First-principles data

compound & space group & case & method & remark & result \\
\hline
Li$_4$FeP$_2$ & No. 71 & - & LDA & - & density of states within about 0.2 eV of the Fermi level 0.499 states/eV per atom; spin polarisation near the Fermi level -34.56 %; shear modulus (Hill average) 8.05 GPa; Young's modulus (Hill average) 20.99 GPa; largest spin moment on one atom 2.341 μB; magnetocrystalline anisotropy (positive for an easy axis) 0.331 meV/atom \\
C6H14O5 & C2 & - & r2SCAN+rVV10 & - & electron effective mass 2.56 electron masses \\
WMoSi$_3$C$_5$ & No. 160 & -1.5% (0001) biaxial strain & vdW-DF-cx & - & calculated band gap 0.00 eV \\
Mn4VW & P-3m1, trigonal & with the lattice vectors of NbWMn4 & MACE-MPA-0 (machine-learned potential) & - & shear modulus (Hill average) 72.83 GPa; Young's modulus (Hill average) 189.3 GPa; elastic constant C11 253.0 GPa; elastic constant C12 110.7 GPa; elastic constant C13 105.3 GPa; elastic constant C33 269.6 GPa \\
Pb4Ge3Sn & Cmm2 & +2% biaxial strain in the (100) plane & r2SCAN & doubtful & energy relative to the unstrained cell 4.344 meV/atom \\
Na$_2$SrMnP$_2$O$_8$ & No. 164 & - & HLE16 & doubtful & hole mass (harmonic mean over directions) 2.273 m_e \\
Rb2MgCdF6 & Fm-3m & +2% biaxial strain in the (001) plane & HSE06 & - & calculated smallest direct gap 7.101 eV; energy relative to the unstrained cell 3.984 meV/atom; mean in-plane stress, positive in tension 2.371 GPa \\
MnTe$_5$ & No. 65 & - & PBEsol+DMFT & not the ground state & largest lasting moment of a d shell in the paramagnet 3.743 μB; largest instantaneous moment of a d shell 3.845 μB \\
Ba$_2$CuO$_2$Cl$_2$ & No. 139 & - & LDA & - & lowest optical phonon at the zone centre (negative if imaginary) 82.73 cm⁻¹ \\
Ir$_9$Pt & No. 187 & - & LAK & - & density of states within about 0.2 eV of the Fermi level 1.184 states/eV per atom \\
CdPb2ZnO4 & Imm2 & at 7.5 GPa & TASK & - & calculated smallest direct gap 2.372 eV \\
KNbO$_3$ & No. 99 & - & PBEsol & doubtful: the cells may differ in a second way, such as a distortion that only some of them made, so their differences needn't come from the stated change & electron effective mass 0.39 electron masses \\